crystal; space group; system; theory; remark; result
Ni₃IrGe₂Si₂; I4mm; uniaxial strain ε = -2% along [110]; optB88-vdW; -; calculated band gap 0.00 eV
AuZn₂; I4/mmm; uniaxial strain ε = +1.5% along [110]; PBEsol; -; volume 15.1 Å³ per atom
HfZr₂GeO₈; P4̄m2; 8 GPa; PBEsol; -; volume 10.4 Å³ per atom
AgCuO; Cmcm; +1.5% (100) biaxial strain; PBE+D3(BJ); -; electron effective mass 3.44 electron masses
ordered GaTe₀.₂₅Se₀.₇₅; P3m1; uniaxial strain ε = +2.4% along [112̄0]; PBE+rVV10L; doubtful: the gap is so narrow that the bands may be inverted; hole mass (harmonic mean over directions) 0.095 m_e
Sc₂GaN₃; Cm; -; PBEsol; -; calculated smallest direct gap 1.801 eV
ordered LiTa₀.₅Nb₀.₅O₃; R3; 10 GPa; rev-vdW-DF2; -; calculated band gap 4.04 eV
SnSi₅C₆; P3m1; -; HSE03; -; calculated smallest direct gap 3.166 eV